First-principles data

At the r²SCAN+rVV10 level, TaCl5 on Ru(0001) precovered with 0.25 ML O in hcp sites, (2×2) cell (not dissociated, surface concentration 0.99E14 cm-2) shows a Bader charge on the adsorbate (net, positive for electron loss) of -0.22 e and a Δφ upon adsorption of 0.45 eV.